r²SCAN predicts that v_Ta in Al3Ta (tantalum trialuminide) (No. 139) (D0_22 structure) (remark: not checked against measurements; a lower path may exist) has a migration volume in the basal plane of 4.2 Å³, a Vineyard prefactor of the jump rate, basal-plane hop of 250 THz and an absolute value of the imaginary vibrational frequency at the transition state for diffusion within the basal plane of 1.5 THz.
r²SCAN predicts that v_Nb in NbSi2 (niobium disilicide) (No. 180) (remark: not checked against measurements; a lower path may exist) has a ΔVm (c axis) of 9.3 Å³, an attempt frequency ν* along the c axis (Vineyard) of 45 THz and a magnitude of the imaginary frequency at the saddle point along c of 1.3 THz.
r²SCAN gives paired Ti and Si vacancies in TiSi (titanium monosilicide) (No. 62) (remark: not checked against measurements; uses lower magnetic states in which it wasn't relaxed) a migration volume along b of -4.2 Å³, an effective attempt frequency ν* from the Vineyard formula, b direction of 150 THz and an unstable-mode frequency (magnitude) at the saddle point for diffusion along the b axis of 3.4 THz.
r²SCAN gives Co_i in CoSi (cobalt monosilicide) (No. 198) (remark: not checked against measurements) a migration volume ΔVm of 0.9 Å³, an effective attempt frequency ν* from the Vineyard formula of 23 THz and a magnitude of the imaginary frequency at the saddle point of 2.6 THz.
r²SCAN gives Hf_Si–V_Si defect complex in HfSi (hafnium monosilicide) (No. 62) (remark: not checked against measurements; uses lower magnetic states in which it wasn't relaxed) an a-axis migration volume of 12.0 Å³, a Vineyard attempt frequency along a of 4.0 THz and a modulus of the transition state's imaginary vibrational frequency for the jump along the a axis of 2.7 THz.
r²SCAN predicts that v_Lu in LuSi (lutetium monosilicide) (No. 63) (remark: not checked against measurements) has a ΔVm (c axis) of 5.9 Å³, an attempt frequency ν* along the c axis (Vineyard) of 8.9 THz and a magnitude of the imaginary frequency at the saddle point along c of 2.0 THz.
r²SCAN predicts that Ti on Al's site paired with one Al vacancy in Al2Ti (Cmmm) (with the a axis shorter than b) (remark: not checked against measurements; uses lower magnetic states in which it wasn't relaxed) has a migration volume along b of 2.4 Å³, an effective attempt frequency ν* from the Vineyard formula, b direction of 13 THz and an unstable-mode frequency (magnitude) at the saddle point for diffusion along the b axis of 4.6 THz.
r²SCAN predicts that v_Pt in Pt2Al3 intermetallic (No. 164) (remark: not checked against measurements; a lower path may exist) has a ΔVm (c axis) of 9.2 Å³, an attempt frequency ν* along the c axis (Vineyard) of 2.7 THz and a magnitude of the imaginary frequency at the saddle point along c of 3.1 THz.
r²SCAN predicts that Al_i in Al5Mo intermetallic (No. 167) (remark: not checked against measurements; a lower path may exist) has a ΔVm (c axis) of 3.5 Å³, an attempt frequency ν* along the c axis (Vineyard) of 1.7 THz and a magnitude of the imaginary frequency at the saddle point along c of 2.2 THz.
r²SCAN gives Al_Ni–V_Ni defect complex in Ni2Al3 intermetallic (No. 164) (remark: not checked against measurements; a lower path may exist) a migration volume in the basal plane of 2.0 Å³, a Vineyard prefactor of the jump rate, basal-plane hop of 36 THz and an absolute value of the imaginary vibrational frequency at the transition state for diffusion within the basal plane of 3.1 THz.
r²SCAN gives Zr_i in ZrSi (zirconium monosilicide) (No. 63) (remark: not checked against measurements; its lowest form is Zr on Si's site plus Si interstitial; a lower path may exist) an a-axis migration volume of -1.7 Å³, a Vineyard attempt frequency along a of 10 THz and a modulus of the transition state's imaginary vibrational frequency for the jump along the a axis of 2.3 THz.
r²SCAN predicts that Ti-Si divacancy in TiSi2 (Cmcm) (remark: not checked against measurements; a lower path may exist) has an a-axis migration volume of 1.2 Å³, a Vineyard attempt frequency along a of 61 THz and a modulus of the transition state's imaginary vibrational frequency for the jump along the a axis of 4.2 THz.